DFT results

low-cristobalite SiO₂(101) with 4.9 single silanol groups per square nanometre, reaction O-Mn(EtCp)* + HCOOH → O-Mn(O2CH)* + EtCpH (co-reactant's ligand exchange; following O-H* + Mn(EtCp)2 → O-Mn(EtCp)* + EtCpH; the grafted Mn is bonded to one O and one OH of the surface), surface cell area 1.63 nm²
functional: rev-vdW-DF2//r²SCAN+rVV10
remark: not checked against measurements
adsorption energy before reaction (negative if bound): -0.86 eV
reaction energy (from the separated reactants to the separated products): -0.35 eV
reaction energy (from the separated reactants to the adsorbed products, before desorption): -1.25 eV
desorption energy of the gaseous product: 0.90 eV

(2×1)-reconstructed Ge(100) surface with each dimer atom capped by a single H, etch step (*Ge)2(*GeH)Ge• + SF4(g) → (*Ge)2(*GeH)GeF + SF3(g) (the dangling bond taking F from SF4), 1.28 nm² supercell
functional: r²SCAN+rVV10
remark: not checked against measurements
adsorption energy before reaction (negative if bound): -0.51 eV
reaction energy (from the separated reactants to the adsorbed products, before desorption): -1.21 eV

β-Si₃N₄(0001) slab capped with 6.0 NH₂/nm² and 6.0 NH/nm², etch step (*N)2GeF2 + HCl(g) → (*N)GeClF2 + *NH (HCl breaking the Ge-N back bond; once the site has reacted with 1 HF; Ge in place of the reacting Si atom; the site also has a dative bond to *NH2), 1.50 nm² supercell
functional: rev-vdW-DF2//r²SCAN+rVV10
remark: not checked against measurements; a proton is already shared or passed in the adsorbed state
adsorption energy before reaction (negative if bound): -1.12 eV

Si(100)-(2×1), with one H on each dimer atom, etch step H2O2(g) → H2O (near the surface, with no covalent bond to it) + O (on the site's neighbour Si and a further Si), with the surface's Si-Si parted (the first reaction of H2O2 near the Si-Si back bond of (*Si)2(*SiH)SiH; biaxially strained by -2%), 1.14 nm² cell
functional: r²SCAN+rVV10
remark: not checked against measurements
adsorption energy before reaction (negative if bound): -0.27 eV

Si0.5Ge0.5(100)-(2×1), with one H on each dimer atom, etch step (*GeH)(*Si)2SiH + HCl(g) → (*Si)2SiHCl + *GeH2 (HCl breaking the Si-Ge dimer bond), at the Si that starts bonded to H at 1.49, Si at 2.35, Si at 2.36 and Ge at 2.46 Å, whose 2.46 Å bond breaks, 1.22 nm² cell
functional: r²SCAN+rVV10
remark: not checked against measurements; one random arrangement of the alloy
adsorption energy before reaction (negative if bound): -0.16 eV
reaction energy (from the separated reactants to the product): -0.88 eV

mono-F-terminated diamond(100)-(2×1) with one F per dimer atom, etch step (*C)2(*CF)CF + HF(g) → (*C)2CF2 + *CHF (HF breaking the C-C dimer bond), 1.01 nm² supercell
functional: HSE06-D3(BJ)//r²SCAN+rVV10
remark: not checked against measurements
adsorption energy before reaction (negative if bound): -0.07 eV
reaction energy (from the separated reactants to the product): 5.72 eV

Ir(111) surface, no adsorbates or surface termination groups, reaction RuCp2 → C10H9Ru* + H* (dissociative adsorption), surface cell area 1.02 nm²
functional: RPBE//r²SCAN+rVV10
remark: not checked against measurements
adsorption energy before reaction (negative if bound): 0.44 eV
reaction energy (from the separated reactants to the product): 0.47 eV
reaction energy (from the separated reactants to the product, at the best site found): 0.68 eV

fluorinated anatase TiO₂(101) carrying 5.2 on-top (terminal) and 5.2 bridging F per square nanometre, etch step *TiF + HCl(g) → *TiF-Cl + H (on 1 O), where Cl is shared with Ti (HCl splitting its H-Cl bond), at a site with one Ti that starts bonded to O at 1.86, O at 1.93, O at 1.93, O at 1.96, O at 2.00 and F at 1.98 Å, 1.16 nm² cell
functional: rev-vdW-DF2//r²SCAN+rVV10
remark: not checked against measurements
adsorption energy before reaction (negative if bound): -0.18 eV
reaction energy (from the separated reactants to the product): 1.16 eV